- wurtzite AlN (space group P63mc), Hf on Al's site next to S on N's site, charge +1, spin 1/2, about Cs symmetry, nucleus: Al with 4 N at 1.86 to 1.96 Å, 2.83 Å from the atom with the most spin: r²SCAN on HSE06 geometries (remark: the isotropic part lacks core polarization) isotropic component of the aluminum-27 hyperfine interaction 21.1 MHz, b(²⁷Al) = (A∥ − A_iso)/2 0.49 MHz